When monoclinic KHTe in P2_1/m, no. 11 is calculated with r2SCAN meta-GGA, the hole effective mass (harmonic mean over directions) is 0.748 m₀, the G_H is 5.16 GPa, the VRH Young's modulus is 13.52 GPa, the ν (Hill average) is 0.310 and the aggregate compressional wave velocity V_P is 2.484 km/s. When hexagonal Y2CS in P6_3/mmc, no. 194 is calculated with mBEEF, the hole effective mass (harmonic mean over directions) is 0.430 m₀. We ran r2SCAN meta-GGA on monoclinic Fr2Rb4IBr5 in C2/m, no. 12 (remark: doubtful) and found that its hole effective mass (harmonic mean over directions) is 2.554 m₀. When monoclinic Zn2TeSe in Cm, no. 8 is calculated with DFT (PBEsol), the hole effective mass (harmonic mean over directions) is 0.310 m₀, the G_H is 8.78 GPa, the VRH Young's modulus is 24.41 GPa, the highest Gamma-point phonon wavenumber of the calculated cell is 236.7 1/cm, the mixing energy relative to ZnSe and ZnTe in the I4/m structure is 19.65 meV atom⁻¹ and the ν (Hill average) is 0.391. We ran r2SCAN meta-GGA on monoclinic CsKCdO2 in C2/m, no. 12 and found that its hole effective mass (harmonic mean over directions) is 2.567 m₀. We ran WC on Hg2Mg2Se3Te in P-4m2 and found that its hole effective mass (harmonic mean over directions) is 0.163 m₀. We ran WC on monoclinic Li4TiSnO6 in C2/m, no. 12 and found that its hole effective mass (harmonic mean over directions) is 1.428 m₀ and its highest Gamma-point phonon wavenumber of the calculated cell is 666.2 1/cm. We ran DFT (PBEsol) on rhombohedral KIrSe2 in R3m, no. 160 and found that its hole effective mass (harmonic mean over directions) is 0.917 m₀, its G_H is 32.17 GPa, its VRH Young's modulus is 82.25 GPa, its second-order elastic constant C11 is 135.9 GPa and its second-order elastic constant C12 is 49.43 GPa. We ran r2SCAN meta-GGA on orthorhombic In2GaAl2As5 in Imm2, no. 44 and found that its hole effective mass (harmonic mean over directions) is 0.158 m₀. We ran DFT (PBEsol) on hexagonal ScTeH in P-6m2, no. 187 and found that its hole effective mass (harmonic mean over directions) is 0.082 m₀, its G_H is 64.67 GPa, its VRH Young's modulus is 154.9 GPa, its second-order elastic constant C11 is 159.0 GPa and its second-order elastic constant C12 is 43.78 GPa. We ran GAM on trigonal Cd3Zn5S5Se3 in P3m1, no. 156 and found that its hole effective mass (harmonic mean over directions) is 0.435 m₀. We ran r2SCAN+rVV10 on monoclinic Sn2PtSeS5 in Cm, no. 8 (remark: doubtful) and found that its hole effective mass (harmonic mean over directions) is 1.189 m₀.